compound  space group  theory  result
MnGa15As15Se  R3m  DFT-r2SCAN  maximum magnetic moment on an individual atom 4.15 μ_B; μ0M 0.00 T; energetic preference for ferromagnetism over the lowest-lying alternative ordering -2 meV per magnetic atom
TiCoRu2B  P4/mbm  DFT-r2SCAN  maximum magnetic moment on an individual atom 2.25 μ_B; μ0M 0.36 T; abs(P(EF)) 11 %; energetic preference for ferromagnetism over the lowest-lying alternative ordering 14 meV per magnetic atom